Computed values

We ran r²SCANh on Zn15PdTe15 (space group Pmn21) and found that its volume is 28.0 Å³/atom. When Zr5C4 (space group R-3m) is calculated with r²SCAN, the volume is 14.6 Å³/atom. When In3AsSe2 (space group P3m1) is calculated with r²SCAN+rVV10, the volume is 29.1 Å³/atom. We ran r²SCAN+rVV10 on Cs₂AsSe₂ (space group P2₁/c, monoclinic) and found that its volume is 40.4 Å³/atom. When MgPd₂Te₆ (space group R3̄, rhombohedral) is calculated with r²SCAN+rVV10, the volume is 25.9 Å³/atom. We ran r²SCAN on La₃IrIn₅ (space group P6̄2m, hexagonal) and found that its volume is 26.8 Å³/atom. We ran r²SCAN on PdSbO4 (space group Cmmm) and found that its volume is 11.6 Å³/atom. When Zr₈AuAl₂Pb₄N₄ (space group Pm, monoclinic) is calculated with PBEsol, the volume is 18.8 Å³/atom. We ran r²SCAN on Co₂NiPt₃ (space group P2₁/m, monoclinic) and found that its volume is 13.3 Å³/atom. We ran r²SCAN+rVV10 on Mg₃SiTe (space group R3̄m, rhombohedral) and found that its volume is 25.8 Å³/atom. We ran r²SCAN on Ni₁₂In₄N₃ (space group Im3̄m, cubic) and found that its volume is 11.6 Å³/atom. We ran r²SCAN on La₄Y₂₆HgN₃₀ (space group I4/mmm, tetragonal) and found that its volume is 15.5 Å³/atom.